Computed values

RPBE on rescaled PBEsol geometries predicts that the step along [011] on the (100) surface of Pt in Fm-3m (unreconstructed, one layer high, from the vicinal (3 -1 1) surface with terraces 4.2 Å wide) (remark: rough, as it depends on the slab's thickness; such dipoles came out smaller than the few measured ones) has a step dipole moment per period (positive if it lowers the work function) of 0.040 D.

DFT (PBEsol) predicts that the ledge along [0$\bar{1}$1] characteristic of vicinal planes tilted towards (100) from the (211) face of W (wolfram) in Im$\bar{3}$m, cubic (obtained from the unreconstructed stepped (12 5 5) surface with single-layer steps and 15.5 Å terraces) (remark: such dipoles came out smaller than the few measured ones) has a step dipole moment per period (positive if it lowers the work function) of 0.215 D.

RPBE on rescaled PBEsol geometries predicts that the ledge along [$\bar{1}$2$\bar{1}$0] characteristic of vicinal planes tilted towards (0001) from the (10$\bar{1}$1) face of Co (cobalt metal) in P6$_{3}$/mmc, hexagonal (one-layer step derived from non-reconstructed vicinal (20$\bar{2}$3), 10.0 Å terraces capped by a narrowly spaced plane pair, energetically preferred edge termination at the PBEsol level, its lowest-coordination site being Co with 7 nearest neighbors) (remark: such dipoles came out smaller than the few measured ones) has a step dipole moment per period (positive if it lowers the work function) of 0.121 D.